Computed values

| formula | space group | case | functional | remark | total spin magnetic moment of the cell [Bohr magnetons] | largest local spin magnetic moment μ_spin [Bohr magnetons] |
|---|---|---|---|---|---|---|
| GaZnNO | Pmc21, orthorhombic | neutral Zn-on-Ga antisite (ZnGa), supercell size: 32 atoms | r2SCAN | - | 0.926 | 0.147 |
| Sc2H2ClBr3 | P3m1, trigonal | neutral missing H atom (VH) (site 2 of 2), supercell size: 32 atoms | LDA | doubtful: the moment doesn't fit the electron count, so bands are partly filled on this k-mesh | 0.785 | 0.207 |